Computed values

tetragonal Zr3Te2 (I4/mmm), (001) biaxial strain, ε = +3% / MS-PBEl / computed band gap 0.00 eV
tetragonal AgScTe2 (I-42d) / DFT-PBEsol / shear modulus (Hill average) 5.37 GPa / Young's modulus (Hill average) 15.49 GPa / elastic constant C11 50.35 GPa / elastic constant C12 40.97 GPa / elastic constant C13 43.08 GPa
trigonal Ca3ZrTi2O9 (P-3m1) / SevenNet-l3i5 (machine-learned potential) / lowest optical phonon at the zone centre (negative if imaginary) -183.3 cm⁻¹
CrCo (Pnma) / DFT-PBEsol / density of states within about 0.2 eV of the Fermi level 1.168 states/eV per atom / energy relative to the P4/mmm structure 40.63 meV/atom
rhombohedral CdCN2 (cadmium carbodiimide) (R-3m) / DFT-HSE06 / computed band gap 3.65 eV
orthorhombic Ni2Fe3Co2 (Imm2) / MEAM (force field) / volume 11.4 Å³/atom
monoclinic Y6AsBi3Sb2 (C2), +3% uniaxial deformation along [100], cell otherwise fixed / TASK / density of states within about 0.4 eV of the Fermi level 0.070 states/eV per atom
trigonal Zr2HfS2Se4 (P3m1), under biaxial strain of +1.5% in the (0001) plane, other dimensions fixed / LDA (VWN) / computed smallest direct gap 0.911 eV
rhombohedral WTi2Si2C5 (R3m), external pressure of 5 GPa / TM / density of states within about 0.2 eV of the Fermi level 0.324 states/eV per atom
cubic CaCu4In (F-43m), external pressure of 4 GPa / DFT-PBEsol / density of states within about 0.2 eV of the Fermi level 0.454 states/eV per atom
tetragonal PbMgSe2 (P4/mmm) / MS-B86bl / formation energy -0.75 eV/atom
tetragonal TiPd5Si (P4/mmm) / DFT-PBEsol / formation energy -0.72 eV/atom
orthorhombic HfTi7N8O4 (Imm2) / DFT-r2SCAN / formation energy -2.20 eV/atom
monoclinic C2H4N2S2 (P2_1/c) / r2SCAN+D3(BJ) / volume 12.1 Å³/atom
AgBGe4N4 (P-43m) / DFT-HSE06 (remark: doubtful: the cell is unstable against strain in DFT) / elastic constant C11 27.16 GPa / elastic constant C12 26.14 GPa / elastic constant C44 -38.95 GPa
ilmenite-type zinc metatitanate (R-3), (0001) biaxial strain, ε = +3% / DFT-r2SCAN / energy relative to the unstrained cell 23.57 meV/atom / mean in-plane stress, positive in tension 12.04 GPa
cubic BaNbO3 / WC / Poisson's ratio (Hill average) 0.269 / longitudinal speed of sound in a polycrystal 6.936 km/s / transverse speed of sound in a polycrystal 3.900 km/s / elastic Debye temperature 540.7 K
tetragonal Au3Ni4Si (P4/mmm), external pressure of 9 GPa / PET-OMat-S (machine-learned potential) / volume 12.8 Å³/atom
triclinic C6H8Al2O4 (P-1), +2% axial strain in the [001] direction / B1WC / computed band gap 3.85 eV
monoclinic SrTi3O7 (P2_1/m), +1% axial strain in the [100] direction / DFT-HSE06 / computed smallest direct gap 4.365 eV
trigonal TiZr3SSe7 (P3m1), (0001) biaxial strain, ε = +3.6% / HSE06+D3 / volume 26.1 Å³/atom
tetragonal Pt2CuAl4 (I4/mmm) / PET-OMat-S (machine-learned potential) / formation energy -0.39 eV/atom
orthorhombic InPbBi (Pnma) / DFT-HSE06 / computed band gap 0.00 eV
trigonal HgSnSe (P3m1) / OFR2 / computed band gap 0.00 eV